Simulation summary

SCAN run on Pb1 Te2 Zn1 in R3m, 2D sheet, 3-layer stack (remark: doubtful) finished: valence band maximum below the vacuum level = 5.5 eV
HISS run on Cl1 O3 Se1 Sm1 (010) in Pnma, film thickness 3.6 Å finished: maximum local spin moment = 4.862 Bohr magnetons